Calculated properties

[r2SCAN+rVV10] 2×1-reconstructed silicon (001) surface passivated with hydrogen, neutral N atom on Si's site, slab area 2.36 nm² per cell (remark: includes a rearrangement of the surface; the dopant has lost some of that site's bonds): Hirshfeld charge of the N atom (in the second atomic layer) = -0.33 e